Calculated properties

RbPtAs (P213) / r2SCAN / volume 26.1 Å³ per atom
SrCu2 intermetallic (I4_1/amd) / r2SCAN / volume 22.0 Å³ per atom
platinum tin sulfide PtSnS (Pca2_1) / r2SCAN / volume 19.5 Å³ per atom
Zn4N2Te (I-4) / r2SCAN / volume 20.4 Å³ per atom
SrRhGe3 (I4mm) / r2SCAN / volume 20.1 Å³ per atom
barium silicide BaSi3 (C2/m) / r2SCAN+rVV10 / volume 24.4 Å³ per atom
Ta2O3(C2O4)2 (Cmmm) / r2SCAN+rVV10 / volume 14.3 Å³ per atom
Mg3Zn intermetallic (P6_3/mmc) / r2SCAN / volume 19.6 Å³ per atom